First-principles data

Q: What does PBEsol ΔSCF on r²SCAN+rVV10 geometries give for a surface W atom (bonded to H, O and 10 W; 1.1 Å below the adsorbate-free surface's top heavy atom) beside the adsorbed product of the step N2H4 → NHNH2* + H* (N2H4 dissociates at a bond to H) on O(2×1)/W(110) with threefold-hollow adsorption at θ_O = 0.5 (coverage 0.88 per nm²) (remark: its lab check passed, but had no case like this; the product may have lower forms)?
A: The core-level W 4f7/2 binding energy (from the Fermi level, calibrated to one measured line) is 31.55 eV and the core-level W 4f7/2 binding-energy shift (relative to the substrate's own line) is 0.16 eV.

Task: estimate the r²SCAN ΔSCF on r²SCAN+rVV10 geometries result for a W atom (bonded to 4 N, and to 2 Si of the surface) of intact adsorbed W(NtBu)2(NMe2)2 on bare TiSi₂ (001) substrate (C54 phase) (coverage 0.64 per nm²) (remark: its lab check passed, but had no case like this; the thin slab distorts; the surface is metastable, as it has a lower form; partly dissociated, with a bond stretched by over 18%; its calibration, in a metal, may not carry over; a bond of the surface opens; less sure for a transition metal in a compound).
Answer: core-level W 4f7/2 binding energy (from the Fermi level, calibrated to one measured line) 32.06 eV

Q: What does LAK ΔSCF on r²SCAN geometries give for a W atom (bonded to 2 O at 2.20 to 2.35 Å, 9 W at 2.66 to 3.27 Å and 1 Al at 2.70 Å; bonded to the added Al; in the electrode's outer plane) at Al on W's site (in the electrode's outer plane) in a stack of W(110)/a-HfO₂/W(110) (+6.2 O/nm²) (remark: atoms' shifts narrowly missed their lab check; one small model of the interface; the stack has a lower, rebuilt form)?
A: The core-level W 4f7/2 binding energy (from the Fermi level, calibrated to one measured line) is 31.05 eV and the core-level W 4f binding-energy shift (relative to the mean line inside the electrode without the defect) is -0.11 eV.

Task: estimate the PBEsol ΔSCF on r²SCAN geometries result for a W atom (bonded to 1 O at 2.12 Å and 10 W at 2.67 to 3.23 Å; in the electrode's outer plane) in a stack of W(110)/amorphous Al₂O₃/W(110) stack (remark: atoms' shifts narrowly missed their lab check; one small model of the interface; the stack has a lower, rebuilt form).
Answer: core-level W 4f7/2 binding energy (from the Fermi level, calibrated to one measured line) 31.24 eV, core-level W 4f binding-energy shift (relative to the mean line inside the electrode) 0.09 eV, initial-state part of the W 4f shift (relative to the mean line inside the electrode) 0.21 eV and final-state (screening) part of the W 4f shift (relative to the mean line inside the electrode) -0.12 eV

Q: What does r²SCAN ΔSCF on r²SCAN+rVV10 geometries give for a W atom (in F6W; bonded to 6 F, and to O of the surface) of reacted WF6 (turned into F6OW (with O from the slab, on Al)) on AlN(101̄0) surface with every topmost Al capped by one OH and every topmost N by one H (coverage 1.08 per nm²) (remark: its lab check passed, but had no case like this; the surface is metastable, as it has a lower form; its calibration, in a metal, may not carry over; other products may be lower; less sure, as electrons probably drifted into a level that the hole pulls down; functionals disagree widely; less sure for a transition metal in a compound)?
A: The core-level W 4f7/2 binding energy (from the vacuum level of the adsorbate-free surface, calibrated to one measured line) is 42.18 eV.